Calculated properties

Q: What does r²SCAN ΔSCF on r²SCAN+rVV10 geometries give for a Cl atom (bonded to Si and Co of the surface) of reacted Si2Cl6 (split into Cl5Si2 (on Co) and Cl (on Co and Si)) on bare CoSi2(111), ending in a Si-Co-Si trilayer (coverage 0.91 per nm²) (remark: its lab check passed, but had no case like this; other products may be lower)?
A: The BE(Cl 2p3/2) relative to the Fermi edge with single-line experimental calibration is 198.73 eV.

Q: What does r²SCAN+rVV10 give for Zn and Hf co-doped wurtzite GaN (16.7% and 16.7% of cation sites, respectively) ((0001) film, +2% epitaxial strain, one Ga32Zn8Hf8N48 SQS supercell) (remark: not checked against measurements)?
A: The electromechanical coupling coefficient k_t² is 13.9 %.

Task: estimate the r²SCAN+rVV10 result for the reaction Ru(tmm)(CO)3 → Ru(tmm)(CO)2* + CO (Ru(tmm)(CO)3 = tricarbonyl(trimethylenemethane)ruthenium) on amorphous SiO2 with a surface F density of 4.1 nm⁻² (supercell area of 1.45 nm²) (remark: one patch of a glass that a learned potential made; the slab has a lower form).
Answer: d_TS(Ru–O) of the bond formed in the reaction 2.72 Å, Ru–C separation at the saddle point for the bond that breaks 2.81 Å, lower bound on the imaginary frequency of the transition state 102 cm-1 and zero-point energy correction to the transition-state energy relative to the separated reactants -0.04 eV

Q: What does r²SCAN+rVV10 give for an N atom (in C6H18N3Ti; bonded to 2 C and Ti; one of 3 alike) of the adsorbed product of the step O-H* + Ti(NMe2)4 → O-Ti(NMe2)3* + HNMe2 on TiO2(001) (anatase, hydroxylated, terminal OH at 4.7 nm⁻²) (θ = 0.78 nm⁻²) (remark: the real surface's full reconstruction is left out; the product may have lower forms)?
A: The minimum bond distance r_min(N–C) is 1.44 Å, the longest N–C bond is 1.45 Å, the interatomic distance between bonded N and Ti atoms is 1.88 Å and the z coordinate relative to the highest non-hydrogen atom of the slab without adsorbate is 2.5 Å.

Q: What does PBEsol (partly with r²SCAN force constants) + T-matrix and Boltzmann transport give for Ni on Sn's site in rutile SnO2 [P42/mnm] (neutral, 1e20 defects/cm³, averaged over directions) (remark: the same calculation in r2SCAN missed its lab check)?
A: The lattice thermal conductivity κ_L at 200 K is 48.0 W/m·K, the lattice thermal conductivity κ_L at 400 K is 23.3 W/m·K and the lattice thermal conductivity κ_L at 600 K is 15.3 W/m·K.

Q: What does GGA-PBEsol give for zinc blende AlN with Sc on 4.17% of the cation sites (stress-free, one quasi-random Al46Sc2N48 cell) (remark: not checked against measurements)?
A: The relative energy with respect to the wurtzite phase is 50.4 meV per formula unit.

Q: What does rev-vdW-DF2//r²SCAN+rVV10 give for the reaction [C2H3O2]* + Mo(cht)(CO)3 → [C2H3O2]Mo(cht)(CO)2* + CO (Mo(cht)(CO)3 = tricarbonyl(cycloheptatriene)molybdenum) at a full inhibitor layer of acetic acid (bound by AcOH → C2H3O2* + ½ H2; 7.4 per nm²), less one molecule per cell, on clean W(110) (supercell area of 1.48 nm²) (remark: not checked against measurements; a lower path may exist; from a constrained structure, not a true saddle)?
A: The transition-state level, with the zero of energy at the separated reactants is 2.04 eV and the E_TS − E_IS, with the adsorbed state as initial state (IS) is 2.48 eV.

Task: estimate the r²SCAN result for the Mg–H complex (Mg_Si–H_i) in 4H-SiC (0 charge state in 4H, slightly distorted from Cs to C1 symmetry).
Answer: H-C bond distance at the defect in the 96-site cell with one k-point 1.085 Å and total spin moment m_spin 1 μ_B

Task: estimate the HSE06 on r²SCAN geometries result for an In atom (with a share of the trapped electrons; neighbours O at 2.12, 2.12 and 2.20 Å; nearest metal In at 2.79 Å; 2.3 Å from the defect) at an O vacancy holding one H (charge -1; as H on metal; the missing O was bonded to 2 In and 2 Zn; nearest metals Zn at 2.0 Å, Zn at 2.1 Å, In at 2.1 Å, In at 2.3 Å and In at 3.7 Å) in amorphous phase of In-Ga-Zn-O with 5:1:6 cation stoichiometry (remark: such values missed their lab check, which had only other elements; a learned potential made the glass; metals trap two of the electrons, and in HSE06 such forms are almost never as stable as charge +1; includes a lasting rearrangement of the glass).
Answer: C_Q(¹¹⁵In) -388 MHz and EFG asymmetry parameter η 0.45

Task: estimate the r²SCAN+rVV10 result for the reaction HCl(g) → HCl(surface, split or whole) on InP(110) (initially clean) + 2.0 HCl(ads) per nm² (cell area 1.47 nm²) (remark: this method missed its lab check on metals).
Answer: mean reaction energy between zero coverage and this coverage -1.66 eV and avg. reaction energy, initial coverage 0.7 nm⁻², final coverage as stated -1.72 eV

Task: estimate the r²SCAN with semicore states result for an O atom (bonded to 2 In and 2 Zn at 2.01 to 2.21 Å) in a-InZnO (In:Zn = 1:1) (melt-quench model no. 4, without defects) (remark: such values missed their lab check; a learned potential made the glass).
Answer: ¹⁷O quadrupole coupling constant (C_Q) -1.07 MHz

Task: estimate the HSE result for interstitial Pd in MgO [Fm-3m].
Answer: nearest-neighbour Pd–O distance, charge state +3 1.89 Å, nearest-neighbour Pd–O distance, charge state +2 1.90 Å, nearest-neighbour Pd–O distance, charge state +1 1.94 Å and nearest-neighbour Pd–O distance, charge state 0 1.96 Å

Q: What does transition-state theory on optB88-vdW//r²SCAN+rVV10 give for the reaction O-H* + HfCp2Cl2 → O-Hf(C5H5)2Cl* + HCl (HfCp2Cl2 = dichlorobis(cyclopentadienyl)hafnium) on amorphous HfO2 with 6.7 OH/nm² (1.19 nm² supercell, gas pressure 10 Pa) (remark: r2SCAN+rVV10 missed its lab check on sticking probabilities; one patch of a glass that a learned potential made)?
A: The log10 of the net rate per site in s⁻¹ at 150 °C, ignoring competing reactions is 3.5, the log10 of the net rate per site in s⁻¹ at 250 °C, ignoring competing reactions is 4.0, the log10 of the net rate per site in s⁻¹ at 350 °C, ignoring competing reactions is 4.0 and the log10 of the net rate per site in s⁻¹ at 450 °C, ignoring competing reactions is 3.8.

Task: estimate the LAK on r²SCAN geometries result for an O atom (bonded to 1 In, 1 Ga and 1 Zn at 1.93 to 2.08 Å) in amorphous phase of In-Ga-Zn-O with 2:1:2 cation stoichiometry (melt-quench model no. 3, without defects) (remark: such values missed their lab check; a learned potential made the glass).
Answer: ¹⁷O quadrupole coupling constant (C_Q) 3.23 MHz

Task: estimate the rev-vdW-DF2//r²SCAN+rVV10 result for the reaction Zr* + 4 F* + HCl(g) → Zr vacancy + ZrF3Cl(g) + HF(g) at a top Zr atom (originally bonded to 6 F) on β-ZrF4 (100) facet (cell area 1.54 nm²) (remark: r2SCAN+rVV10 missed its lab check on which materials etch).
Answer: overall reaction energy per atom removed 2.79 eV

Q: What does r²SCAN give for cubic InAs [F-43m] (under uniaxial tension along [111], all other stress components relaxed)?
A: The relative change in volume ΔV/V_0 under 1% tensile strain is 0.5 %, the relative change in volume ΔV/V_0 under 2.5% tensile strain is 1.4 %, the relative change in volume ΔV/V_0 under 5% tensile strain is 2.9 %, the relative change in volume ΔV/V_0 under 7.5% tensile strain is 4.5 %, the relative change in volume ΔV/V_0 under 10% tensile strain is 6.3 % and the relative change in volume ΔV/V_0 under 12.5% tensile strain is 8.2 %.